Computed values

| compound | case | theory | remark | a-axis Born effective charge averaged over the N atoms [e] | mean Born charge of nitrogen in the b direction [e] | mean Z*$_{cc}$(N) [e] |
|---|---|---|---|---|---|---|
| perovskite BaTiO$_3$:Ta,N (1 Ta_Ti + 1 N_O per 8 f.u.) | stress-free monoclinic Cm phase, most stable ordering found, pseudocubic frame with a ≤ b ≤ c | PBEsol on r2SCAN+rVV10 geometries | not checked against measurements | -2.26 | -2.26 | -6.61 |